rev-vdW-DF2//r2SCAN+rVV10 gives the reaction O-H* + NiCp2 → O-Ni(C5H5)* + CpH (first ligand exchange) on hydroxylated monoclinic HfO2(-111) surface with terminal and bridging OH densities of 2.3 and 2.3 nm⁻², respectively (1.31 nm² slab cell) (remark: not checked against measurements; a structure isn't fully relaxed) an E_rxn (separated products vs. separated reactants) of -0.06 eV and an energy required to desorb the gaseous product of 0.44 eV.